Simulation summary

D024 ZrPt$_3$ in No. 194, DFT-r2SCAN optimised crystal structure by r2SCAN + Boltzmann transport with a constant mean free path (remark: this method missed its lab check; a component's sign depends on the scattering that is assumed; the bands' parts of the mean Hall coefficient nearly cancel, so unequal scattering could change even its sign; so anisotropic that a polycrystal's value can lie far from the mean) → ordinary Hall coefficient for B ∥ a and ω$_{cτ}$ ≪ 1 at 295 K (R$_H$ < 0 for electrons) -9.97 ×10⁻¹⁰ m³/C, normal Hall coefficient at 295 K in a weak magnetic field parallel to c (negative for n-type conduction) 33.5 ×10⁻¹⁰ m³/C, orientation-averaged normal Hall coefficient at 295 K (low field, negative for n-type conduction) 4.52 ×10⁻¹⁰ m³/C
NiAl(110) bearing 4.3 Cl per nm² on the terrace, etch step *NiCl + *Cl → NiCl2(g) (the Ni is an adatom, and takes Cl from the terrace), lateral cell area of 0.92 nm² by r2SCAN+rVV10 (remark: not checked against measurements; the open-shell product is less sure) → ΔE to the separated products 2.66 eV, negative of the adsorption energy of the gaseous product in its most stable adsorbed form found 3.03 eV
detachment of C$_6$H$_6$ from surface-bound Ru(C$_6$H$_6$), with both C$_6$H$_6$ and Ru staying adsorbed, on Ru(10$\bar{1}$5) by optB88-vdW//rev-vdW-DF2 (remark: this method puts whole depositions too far uphill) → reaction energy E$_{rxn}$, non-interacting separate adsorbates 0.22 eV
amorphous phase of In-Ga-Zn-O with 2:1:2 cation stoichiometry, O atom (bonded to 2 In and 2 Zn; 3.92 Å from the defect) at an O vacancy holding one H (charge -1; as H on metal; the missing O was bonded to 2 Ga and 1 Zn; nearest metals Zn at 1.7 Å, Ga at 1.8 Å, Ga at 2.6 Å, Zn at 2.9 Å and In at 3.2 Å) by LAK on r2SCAN geometries (remark: such values missed their lab check; a learned potential made the glass; it may ionize in a larger cell; metals trap two of the electrons, and in HSE06 such forms are almost never as stable as charge +1; includes a lasting rearrangement of the glass) → electric quadrupole coupling constant C_Q of the O-17 nucleus 2.13 MHz
amorphous phase of In-Ga-Zn-O with 1:3:2 cation stoichiometry, O atom (neighbours Ga at 1.84 Å (which has 4 O), Ga at 1.84 Å (4 O), Zn at 2.00 Å (4 O)), quenched configuration 1, free of defects, after an energy-lowering rearrangement, broadening width 1 eV, measured ZnO peak used as the energy calibration standard by r2SCAN with a full core hole (remark: such values missed their lab check; a learned potential made the glass) → oxygen K-edge XAS onset (0.25 Mb cross-section threshold) 532.58 eV, absorption-weighted mean photon energy ⟨E⟩ at the O K edge from 528 to 548 eV 538.61 eV, O K-edge XAS peak position (1st of 2 peaks) 534.9 eV, energy of the 2nd of 2 peaks in the O K-edge XANES 536.9 eV
amorphous In-Ga-Zn oxide (In:Ga:Zn = 3:1:2), O vacancy holding two H (charge +1; as two H on metals; the missing O was bonded to 2 In, 1 Ga and 1 Zn; nearest metals In at 2.1 Å, In at 2.1 Å, Ga at 2.3 Å, Zn at 2.8 Å and Ga at 3.3 Å) by DFT-HSE06 (remark: not checked against measurements; a learned potential made the glass) → energy measured from the midpoint of the two neighbouring charge states' energies (never thermodynamically stable if positive) 2.06 eV
ZrO$_2$:Ce (Pca2₁, Ce on 12.5% of cation sites), zero stress, one Zr$_{28}$Ce$_4$O$_{64}$ SQS supercell, best unconstrained minimum-energy path found for switching 32 f.u. by HSE06 on r2SCAN+rVV10 geometries → calculated bandgap (at the transition state) 4.0 eV
low-density a-InGaZnO$_4$ (ρ = 4.75 g/cm³), O atom (neighbours Ga at 1.85 Å (which has 4 O), Zn at 1.96 Å (4 O), In at 2.04 Å (5 O)), defect-free, melt-quenched sample 4 by HSE06 ΔSCF on r2SCAN geometries (remark: not checked against measurements; a learned potential made the glass) → oxygen 1s core-level binding energy minus its mean value in the film without defects -0.49 eV
gaseous Hf(SiMe3)(OMe)3⁺, doublet, cation of: trimethoxo(trimethylsilyl)hafnium by ωB97X-D3(BJ) → Hf–Si interatomic distance 2.895 Å, central atom–ligand distance d(Hf–O) 1.898 Å, O–Hf–O interatomic angle 116 °, min ∠O-Hf-Si 100 °, largest O–Hf–Si bond angle 102 °
gaseous AlMe2(OPh), name: dimethyl(phenoxo)aluminium by ωB97X-D3(BJ) → zero-point vibrational energy (ZPVE) 4.558 eV
reactant complex of the gas-phase ligand exchange MoCp2Cl2 + AlH3 → MoHCp2Cl + AlH2Cl, 2S+1 = 1 by ωB97M-V//ωB97X-D3(BJ) (remark: not checked against measurements) → relative enthalpy ΔH at 298 K (isolated reactants taken as zero) -111.6 kJ/mol
gas-phase reaction Ta(NEt2)5 + H2O → Ta(NEt2)4(OH) + HNEt2 by transition-state theory on PBE0-D3(BJ) (remark: not checked against measurements; the reactants first form a complex; the barrier from the reactants' complex may be much higher) → common logarithm of the pseudo-unimolecular rate constant in s⁻¹ at 200 °C with the co-reactant at 100 Pa 0.8, common logarithm of the pseudo-unimolecular rate constant in s⁻¹ at 300 °C with the co-reactant at 100 Pa 0.9, common logarithm of the pseudo-unimolecular rate constant in s⁻¹ at 400 °C with the co-reactant at 100 Pa 1.0